{"formula": "intermetallic Hf4AlPb", "sg": "#97", "xc": "r²SCAN+rVV10", "remark": "doubtful", "mixing energy relative to Hf2Pb and Hf2Al in the I4/mcm structure [meV/atom]": -25.49}
{"formula": "intermetallic Hf8AlPb3", "sg": "#89", "xc": "DFT (LDA)", "remark": "doubtful: it includes the strain energy of another functional's geometry", "mixing energy relative to Hf2Pb and Hf2Al in the I4/mcm structure [meV/atom]": -32.09}